Computed values

r2SCAN ΔSCF gives an In atom (neighbours O at 2.04, 2.11, 2.31 and 2.39 Å; H at 1.78 Å; nearest metal In at 3.23 Å; 1.78 Å from the defect) at an O vacancy holding one H (charge +1; as H on metal; the missing O was bonded to 3 In; nearest metals In at 2.1 Å, In at 2.3 Å, In at 2.4 Å, Zn at 3.1 Å and In at 3.8 Å) in amorphous In-Zn-O with In:Zn = 5:1 (remark: not checked against measurements; a learned potential made the glass; without the cell's charged background, about 0.2 eV higher per unit of positive charge) a core-electron binding energy shift ΔCEBE of In 3d from the In mean in the defect-free film of 0.45 eV.
HSE06 on r2SCAN geometries gives a Zn atom (bonded to 4 O; 3.85 Å from the defect) at an O vacancy (charge 0; the missing O was bonded to 3 Ga; nearest metals Ga at 1.4 Å, Ga at 1.5 Å, Ga at 2.8 Å, Ga at 3.4 Å and Ga at 3.6 Å) in amorphous Ga-Zn-O with Ga:Zn = 2:1 (remark: such values missed their lab check; a learned potential made the glass; includes a lasting rearrangement of the glass) a ⁶⁷Zn quadrupole coupling C_Q (eQV_zz/h) of 13.4 MHz.
binary-encounter-Bethe (BEB) theory on Hartree-Fock orbitals with an ωB97M-V threshold predicts that gaseous WClBr4 (name: tetrabromochlorotungsten) (remark: not checked against measurements; its ionization threshold is unsure) has a total electron-impact ionization cross section at 10 eV of 0.122 Å², a total electron-impact ionization cross section at 12 eV of 0.785 Å² and a total electron-impact ionization cross section at 15 eV of 3.58 Å².
PBEsol on HSE06 geometries gives a W–Zr defect pair (WHf–ZrHf) in monoclinic hafnium(IV) oxide (space group #14) (charge +1, spin 1/2, about C1 symmetry, nucleus: Zr with 7 O at 2.04 to 2.29 Å, part of the defect, 3.45 Å from the atom with the most spin) (remark: hardly checked against measurements for such a metal; the isotropic part is numerically unsure by about 3 MHz; the isotropic part lacks core polarization) an isotropic ⁹¹Zr HFCC of -1.79 MHz.
DFT-r2SCAN gives Cu diffusing by the vacancy mechanism in orthorhombic iridium monosilicide (space group #62) (on Si's site, paired with a vacancy of Si, axes b < a < c, rich limits set by the pure elements or spontaneous vacancies, ignoring other compounds) (remark: this method missed its lab check; diffusion in real samples may be far faster) a Q with thermal equilibrium vacancies (Ir-rich limit) of 2.50 eV and a Q with thermal equilibrium vacancies (Si-rich limit) of 3.96 eV.
r2SCAN+rVV10 predicts that a Mg cluster of 4 atoms on the Si(111) surface, each top Si site bearing a single CH₃ (lowest flat-lying form) has a minimum Mg-Mg interatomic distance in the cluster of 3.09 angstrom, a distance to the nearest surface H atom of 3.16 angstrom, an overall charge state of the cluster from Bader charge analysis of 0.15 e, a Hirshfeld-partitioned net spin moment on the supported cluster of 0.0 Bohr magnetons and an adhesion energy of the cluster to the support, without cluster relaxation energy (positive = attractive) of 0.52 eV.
PBEsol on r2SCAN geometries predicts that Os diffusing by the vacancy mechanism in cubic zirconium(III) nitride (space group #225) (on N's site, paired with a vacancy of N, rich limits set by the pure elements or spontaneous vacancies, ignoring other compounds) (remark: the same calculation in r2SCAN missed its lab check; diffusion in real samples may be far faster) has a Q with thermal equilibrium vacancies (Zr-rich limit) of 3.13 eV and a Q with thermal equilibrium vacancies (N-rich limit) of 6.11 eV.
PBE0-D3(BJ)/SMD//B3LYP-D4 gives the reaction of the HF₂⁻ anion with Si(GeH₃)(OH)₂–GeH₃ (model compound for SiGe) that cleaves the Si–Ge linkage in water (6 further explicit waters, etchant at 1 mol/L, associative path) (remark: this method missed its lab check) a Gibbs free energy of the reactant complex relative to the separated reactants at 25 °C of 9.5 kJ/mol, a G_rel of the 1st TS (forming Si–F bond, 25 °C, zero at separated reactants) of 49.7 kJ/mol, a Gibbs free energy at 25 °C of adduct intermediate Int1 referenced to the infinitely separated reactants of 30.6 kJ/mol, a relative free energy of TS2 at 25 °C (Si-Ge cleavage, separated reactants taken as zero) of 39.4 kJ/mol, a second-intermediate free energy referenced to the free reactants (bond broken, entering group bonded to the centre, 25 °C) of 12.9 kJ/mol and a G_rel of the 3rd TS (H transfer, T = 25 °C, zero at separated reactants) of 20.0 kJ/mol.
RPBE-D3//r2SCAN+rVV10 predicts that O₂ adsorbed on H-terminated Ge(110), with one H on each top Ge atom (coverage 0.74 per nm², reacted: split into OH (with H from the surface, on Ge) and O (on Ge), 1 O-O bond opened) (remark: not checked against measurements; other products may be lower) has a reactive chemisorption energy, gas-phase reference (negative = exothermic) of -2.86 eV.
r2SCAN+rVV10//rev-vdW-DF2 predicts that atomic I adsorbed on Si-terminated CoSi2(111) precovered with 1.8 PF3 per nm² (1.12 nm² cell) (remark: the same calculation in rev-vdW-DF2 missed its lab check on clean surfaces) has an adsorption energy E_ads (negative = bound) of -2.59 eV and a ΔΔE_ads vs. clean surface (positive = weaker binding) of 0.05 eV.
RPBE on rescaled rev-vdW-DF2 geometries gives a layer of atomic F on the Sc-terminated ScSi(010) surface (axes c < a < b, 10.3 F atoms/nm²) (remark: the same calculation in rev-vdW-DF2 missed its lab check on pure metals) a mean adsorption energy per F atom, F taken from gaseous HF minus ½ H₂, negative if exothermic of -1.73 eV.
DFT-HSE06 gives W on the Si site (WSi) in 3C-carborundum (space group #216) (3C polytype, charge 0, spin 1, about Td symmetry, nucleus: Si with 4 C at 1.87 to 1.89 Å, 3.12 Å from the atom with the most spin, mean of 12 alike) (remark: the isotropic part lacks core polarization) a Fermi-contact hyperfine coupling a for silicon-29 of -29.4 MHz and an A_dip(²⁹Si) (A∥ = A_iso + 2A_dip) of -1.56 MHz.
DFT-r2SCAN predicts that a Ga atom (bonded to 4 O; 3.63 Å from the defect) (the lower in shift of 2 such) at an O vacancy holding one H (charge -1; as H on metal; the missing O was bonded to 3 Ga; nearest metals Ga at 1.6 Å, Ga at 1.8 Å, Ga at 2.5 Å, Ga at 3.4 Å and Ga at 3.6 Å) in amorphous In-Ga-O with In:Ga = 1:5 (remark: not checked against measurements; a learned potential made the glass; metals trap two of the electrons, and in HSE06 such forms are almost never as stable as charge +1; without the cell's charged background, about 0.2 eV higher per unit of positive charge; with the core hole its sign may differ) has an initial-state Ga 1s core-level binding energy shift relative to the Ga average in the defect-free film of -0.06 eV and a defect-induced initial-state shift in the Ga 1s binding energy of the same atom of -0.31 eV.
HSE06//r2SCAN+rVV10 gives the reaction 1/2 H2(g) → H(surface) on diamond(111), with one H on each top C atom, after adsorbing 13.7 H per nm² (0.88 nm² cell) (remark: r2SCAN+rVV10 missed its lab check on metals; a rebuilt layer, which a real surface needn't reach) a mean energy of reaction for building up this coverage from zero of 0.08 eV and an average reaction energy from 9.1 per nm² to this coverage of -0.48 eV.
r2SCAN+rVV10 on rescaled r2SCAN geometries gives the V_W–N complex in hexagonal tungsten monocarbide (space group #187) (N next to 5 W and 1 C, host C displaced off the lattice sites) (remark: not checked against measurements) an interstitial N–vacancy binding energy without zero-point correction (positive = attractive) of 4.57 eV and a vacancy trap binding energy for the nitrogen interstitial (attraction positive, r2SCAN ZPVE included) of 4.63 eV.
HSE06-D3(BJ)//r2SCAN+rVV10 gives the reaction ZnI2* → Zn vacancy + ZnI2(g) at a top Zn atom (originally bonded to 4 Cl) on δ-ZnCl2(100) (1.82 nm² cell) (remark: not checked against measurements) an E_des of the etch product of 2.68 eV.
r2SCAN+rVV10 predicts that the band of the rock of CH3 bonded to C (mixed with the wag of CH2 bonded to C and Zn; the 4th highest in wavenumber of 5 such; 2 modes per cell) at the reacting site after the step ZnEt2 → ZnEt* + Et* on bare Mo(110) (1.1 nm² cell) (remark: the product may have lower forms) has a contribution of the assigned motion to the band of 63 %.
DFT-r2SCAN predicts that a Zn atom (bonded to 3 O; 3.67 Å from the defect) at an O vacancy (charge 0; the missing O was bonded to 2 Ga and 1 Zn; nearest metals Ga at 1.5 Å, Ga at 1.6 Å, Zn at 2.3 Å, Zn at 3.3 Å and Ga at 3.6 Å) in amorphous Ga-Zn-O with Ga:Zn = 1:1 (remark: such values missed their lab check; a learned potential made the glass) has a ⁶⁷Zn quadrupole coupling C_Q (eQV_zz/h) of 55.9 MHz and a ηQ of 0.28.
DFT-r2SCAN gives an O atom (bonded to 3 Zn; 2.80 Å from the defect) at an O vacancy holding one H (charge -1; as H on metal; the missing O was bonded to 1 Ga and 3 Zn; nearest metals Zn at 1.5 Å, Ga at 1.7 Å, Zn at 2.0 Å, Zn at 2.3 Å and Ga at 3.4 Å) in a-In–Ga–Zn–O with cation ratio In:Ga:Zn = 1:3:6 (remark: such values missed their lab check; a learned potential made the glass; metals trap two of the electrons, and in HSE06 such forms are almost never as stable as charge +1) a C_Q (e²qQ/h) of ¹⁷O of 4.39 MHz and a ηQ of 0.08.
ωB97M-V//r2SCAN+rVV10 predicts that the reaction O-Hf(NMe2)3* + H2O → O-Hf(NMe2)2(OH)* + HNMe2 (co-reactant's ligand exchange; following O-H* + Hf(NMe2)4 → O-Hf(NMe2)3* + HNMe2; the grafted Hf is bonded to one O and one OH of the surface) on amorphous Ta₂O₅ with 4.7 OH groups per square nanometer (1.27 nm² cell) (remark: not checked against measurements; one patch of a glass that a learned potential made; the starting surface has a lower form) has an E_ads before reaction (negative = bound) of -0.66 eV.
LAK on r2SCAN geometries gives Y-doped In₂O₃ (Ia-3, 4.8×10²⁰ cm⁻³, 1.56% of In sites substituted) (periodic array of neutral dopants, site beside 6 O, at the undoped r2SCAN lattice, site symmetry 2, no spin-orbit coupling) (remark: not checked against measurements; another form is close in energy, and other methods may prefer it) a free-carrier-to-dopant ratio n_free/N_dop (carriers in host bands) of 0.00.
HSE06 ΔSCF on r2SCAN geometries predicts that a Si–H defect pair (Si_Y–Hᵢ) in cubic yttrium sesquioxide (space group #206) (charge 0, on the Y site with 6 O at 2.28 Å, atom: O with 3 Y at 2.12 to 2.20 Å, 2.5 Å from the defect) (remark: such values missed their lab check) has an O 1s XPS chemical shift relative to the defect-free host of -0.69 eV.
PBEsol on HSE06 geometries predicts that Mg on Ga's site next to Mn on Ga's site in wurtzite GaN (space group P63mc) (charge +1, spin 1, about Cs symmetry, nucleus: Mg with 4 N at 2.02 to 2.14 Å, part of the defect, 3.19 Å from the atom with the most spin) has a CQ(²⁵Mg) of 9.64 MHz and a net unpaired spin inside the atomic Voronoi polyhedron of 0.007 electrons.
DFT-r2SCAN gives a near-interface Si vacancy in HfO₂/Si(001) (1.7 Å into the Si from interface 1, the upper (001) face of Si against HfO2, at a site bonded to 4 Si) (remark: one site in one model; one charge is only metastable; the defect moves or rebonds away from this site; includes a wider rearrangement of the stack; not converged with the cell's size; the same calculation in HSE06 missed its lab check) an Et − Ev (+1/0), Si of -0.33 eV and an Et − Ev (0/-1), Si of 1.29 eV.
r2SCAN+rVV10 predicts that an N atom (in a molecule with no bond to the surface; bonded to 2 C and Zr; one of 3 alike) of intact adsorbed ZrCp(NMe2)3 on trimethylsilylated α-cristobalite SiO₂(101) (2.4 OSiMe3/nm², 2.4 OH/nm²) (coverage 0.61 per nm²) (remark: one of several forms of this termination) has a shortest N-C bond distance of 1.44 angstrom, a d_max(N–C) of 1.45 angstrom, a bond length d(N-Zr) of 2.07 angstrom and a Δz above the uppermost heavy atom of the adsorbate-free surface of 2.8 angstrom.
DD-PBE0 on HSE06 geometries predicts that a Zn–Zn defect pair (ZnAl–ZnAl) in alpha-aluminum(III) oxide (charge +1, spin 3/2, about C1 symmetry, nucleus: O with 2 Al at 1.87 to 1.95 Å and 2 Zn at 1.99 to 2.05 Å, with the most spin) (remark: the ground state is unsure) has an isotropic ¹⁷O HFCC of -7.09 MHz, a ¹⁷O anisotropic HFCC A_aniso (A∥ = A_iso + 2A_aniso) of -25.7 MHz, a ¹⁷O nuclear quadrupole coupling e²Qq/h of -10.2 MHz and a net unpaired spin inside the atomic Voronoi polyhedron of 0.476 electrons.
CCSD(T)//ωB97X-D3(BJ) predicts that the gas-phase protolysis RuOF3I + HI → RuOF2I2 + HF (remark: the same calculation in ωB97M-V missed its lab check on activation energies; its basis overbinds saddles with such heavy atoms, so the barrier is probably too low) has an enthalpy of activation at 298 K (singlet pathway, from separated reactants) of 22.2 kJ/mol.
DFT-PBEsol gives 16-formula-unit rock-salt MgO supercell with 4 Al_Mg and 2 V_Mg (lowest arrangement found, stress-free, space group C2/m, pseudocubic axes a ≤ b ≤ c) (remark: not checked against measurements) an a-axis length of 4.134 angstrom, a b of 4.143 angstrom, a lattice parameter c of 4.158 angstrom, a unit-cell volume per formula unit (V/Z) of 17.80 Å³ and a maximum lattice angle deviation from 90° of 0.1 °.
detailed balance with unit sticking on r2SCAN+rVV10//rev-vdW-DF2 gives CH₃NH₂ adsorbed on the Al-terminated NiAl(100) surface (remark: the same calculation in rev-vdW-DF2 missed its lab check on binding energies) a log10 k_des(200 °C) in s⁻¹ of 0.6, a log10 k_des(300 °C) in s⁻¹ of 3.4 and a log10 k_des(400 °C) in s⁻¹ of 5.3.
DFT-r2SCAN predicts that an O atom (bonded to 4 Zn; 3.42 Å from the defect) at an O vacancy holding two H (charge 0; as two H on metals; the missing O was bonded to 1 Ga and 3 Zn; nearest metals Ga at 1.8 Å, Zn at 2.0 Å, Zn at 2.7 Å, Zn at 2.8 Å and Zn at 3.1 Å) in amorphous Ga-Zn-O with Ga:Zn = 1:5 (remark: such values missed their lab check; a learned potential made the glass) has a C_Q (e²qQ/h) of ¹⁷O of -1.43 MHz and a ηQ of 0.87.
DFT-r2SCAN predicts that an O atom (bonded to 2 In and 2 Ga; 3.16 Å from the defect) at an O vacancy (charge 0; the missing O was bonded to 3 Ga; nearest metals Ga at 1.4 Å, Ga at 1.6 Å, Ga at 2.3 Å, In at 3.2 Å and In at 3.7 Å) in amorphous In-Ga-O with In:Ga = 1:2 (remark: not checked against measurements; a learned potential made the glass; includes a lasting rearrangement of the glass; with the core hole its sign may differ) has an initial-state O 1s core-level binding energy shift relative to the O average in the defect-free film of 0.82 eV and a defect-induced initial-state shift in the O 1s binding energy of the same atom of -0.09 eV.
HSE06 on r2SCAN geometries predicts that a Ga atom (with a share of the trapped electrons; neighbours O at 1.97, 1.97, 2.04 and 2.08 Å; nearest metal Ga at 2.44 Å; 2.24 Å from the defect) at interstitial H (charge -1; as a hydroxyl; nearest metals Ga at 2.2 Å, Zn at 2.5 Å, Ga at 2.5 Å, Ga at 2.7 Å and Ga at 3.1 Å) in amorphous Ga-Zn oxide (Ga:Zn = 5:1) (remark: such values missed their lab check; a learned potential made the glass; metals trap two of the electrons; includes a lasting rearrangement of the glass) has a ⁷¹Ga quadrupolar coupling constant C_Q of -24.5 MHz and a ηQ of 0.71.